{"compound": "CoRuMo₄", "space_group": "R3̄m, No. 166", "system": "at 1.5 GPa", "method": "GGA-PBEsol", "change in volume [%]": -0.715}
{"compound": "Hf₂Si₄C₃Ge₃", "space_group": "P3m1, No. 156", "method": "LDA", "density of states within about 0.4 eV of the Fermi level [states/eV per atom]": 0.286}